## Hf3GeAs2 in Immm
r²SCAN results
elastic constant (C11): 221 GPa
elastic constant (C12): 38.4 GPa
elastic constant (C13): 128 GPa
elastic constant (C22): 320 GPa
elastic constant (C23): 39.8 GPa
elastic constant (C33): 219 GPa

## RhPtCu6 in P4/mmm
r²SCAN results
elastic constant (C11): 220 GPa
elastic constant (C12): 176 GPa
elastic constant (C13): 173 GPa
elastic constant (C33): 219 GPa
elastic constant (C44): 88.8 GPa
elastic constant (C66): 90.3 GPa

## Fe2GaO4 in C2/c
r²SCAN+U results
elastic constant (C44): 71.2 GPa
elastic constant (C55): 95.9 GPa
elastic constant (C66): 87.0 GPa
elastic constant (C15): 2.4 GPa
elastic constant (C25): -2.8 GPa
elastic constant (C35): 3.1 GPa

## LaNi3AuGa in P2/m
r²SCAN results
elastic constant (C11): 194 GPa
elastic constant (C12): 109 GPa
elastic constant (C13): 94.5 GPa
elastic constant (C22): 222 GPa
elastic constant (C23): 84.0 GPa
elastic constant (C33): 197 GPa

## Ba3Au2Al2 in Immm
r²SCAN results
elastic constant (C11): 63.5 GPa
elastic constant (C12): 20.5 GPa
elastic constant (C13): 34.4 GPa
elastic constant (C22): 49.7 GPa
elastic constant (C23): 29.0 GPa
elastic constant (C33): 42.0 GPa

## NiIn2SnTe in P4/mmm
r²SCAN+rVV10 results
elastic constant (C11): 119 GPa
elastic constant (C12): 35.2 GPa
elastic constant (C13): 41.7 GPa
elastic constant (C33): 120 GPa
elastic constant (C44): 31.0 GPa
elastic constant (C66): 18.7 GPa

## Ag25Bi3O18 in P-3
r²SCAN results
elastic constant (C15): -0.5 GPa

## Zr6MnFe5 in Immm
r²SCAN results
elastic constant (C11): 156 GPa
elastic constant (C12): 68.9 GPa
elastic constant (C13): 86.1 GPa
elastic constant (C22): 176 GPa
elastic constant (C23): 61.0 GPa
elastic constant (C33): 149 GPa

## NiCuIn4 in P4/mmm
r²SCAN results
elastic constant (C11): 133 GPa
elastic constant (C12): 57.6 GPa
elastic constant (C13): 55.7 GPa
elastic constant (C33): 134 GPa
elastic constant (C44): 37.0 GPa
elastic constant (C66): 41.8 GPa

## YWO4Br in P-1
r²SCAN results
elastic constant (C11): 90.8 GPa
elastic constant (C12): 20.3 GPa
elastic constant (C13): 37.6 GPa
elastic constant (C22): 128 GPa
elastic constant (C23): 22.9 GPa
elastic constant (C33): 115 GPa

## NiSe in R-3m
r²SCAN+rVV10 results
elastic constant (C11): 97.6 GPa
elastic constant (C12): 42.5 GPa
elastic constant (C13): 20.6 GPa
elastic constant (C33): 67.2 GPa
elastic constant (C44): 14.6 GPa
elastic constant (C14): -2.0 GPa

## Y3IrAl3Ge2 in P-62m
r²SCAN results
elastic constant (C11): 171 GPa
elastic constant (C12): 53.8 GPa
elastic constant (C13): 66.6 GPa
elastic constant (C33): 217 GPa
elastic constant (C44): 101 GPa

## monoclinic CoGe in C2/m
r²SCAN results
elastic constant (C46): -8.7 GPa

## Y5GeTe4 in I4/m
r²SCAN+rVV10 results
elastic constant (C16): 18.4 GPa

## C13H11FO4 in P-1
r²SCAN+rVV10 results
elastic constant (C24): 5.6 GPa
elastic constant (C25): -2.1 GPa
elastic constant (C26): -11.0 GPa
elastic constant (C34): 2.2 GPa
elastic constant (C35): 1.9 GPa
elastic constant (C36): 2.3 GPa

## Sc5Ti in Cmmm
r²SCAN results
elastic constant (C11): 95.7 GPa
elastic constant (C12): 56.2 GPa
elastic constant (C13): 29.2 GPa
elastic constant (C22): 68.6 GPa
elastic constant (C23): 56.1 GPa
elastic constant (C33): 96.1 GPa

## chernovite-(Y) (YAsO4)
r²SCAN results
elastic constant (C11): 250 GPa
elastic constant (C12): 41.9 GPa
elastic constant (C13): 94.2 GPa
elastic constant (C33): 327 GPa
elastic constant (C44): 66.1 GPa
elastic constant (C66): 19.7 GPa

## C20H10O18Sm2 in P-1
r²SCAN+rVV10 results
elastic constant (C45): -10.5 GPa
elastic constant (C46): 21.2 GPa
elastic constant (C56): -7.1 GPa

## SrCaZnSbAs in Cmc21
r²SCAN+rVV10 results
elastic constant (C11): 102 GPa
elastic constant (C12): 33.9 GPa
elastic constant (C13): 30.7 GPa
elastic constant (C22): 75.0 GPa
elastic constant (C23): 28.6 GPa
elastic constant (C33): 63.4 GPa

## Ba4CaCu2Fe4F28 in C2
r²SCAN+U results
elastic constant (C46): -0.1 GPa

## AgSb in Cmcm
r²SCAN+rVV10 results
elastic constant (C44): 42.4 GPa
elastic constant (C55): 6.9 GPa
elastic constant (C66): 16.8 GPa

## Cs4Zn3F10 in Cmce
r²SCAN results
elastic constant (C44): 15.0 GPa
elastic constant (C55): 17.2 GPa
elastic constant (C66): 13.9 GPa

## HfTi2Ni2Pd2As4 in Pm
r²SCAN results
elastic constant (C44): 69.7 GPa
elastic constant (C55): 51.4 GPa
elastic constant (C66): 71.0 GPa
elastic constant (C15): 1.0 GPa
elastic constant (C25): 3.0 GPa
elastic constant (C35): 2.8 GPa

## KDy(C2O4)(SO4)·H2O in P21/c
r²SCAN+rVV10 results
elastic constant (C11): 102 GPa
elastic constant (C12): 47.2 GPa
elastic constant (C13): 41.5 GPa
elastic constant (C22): 82.8 GPa
elastic constant (C23): 44.3 GPa
elastic constant (C33): 68.9 GPa